According to PBEsol+D3(BJ), AlGa2Ge (P4/mmm) (remark: doubtful) has an average Fermi velocity of 11.81 10⁵ m/s.
At the r2SCAN level, Na2ThP2 (#164) (+1.5% uniaxial strain along [0001]) shows a lowest ω_opt(Γ) (< 0 if imaginary) of 117.6 cm^-1, a ⟨ε∞⟩ of 8.088 and a polarization-averaged long-wavelength refractive index of 2.844.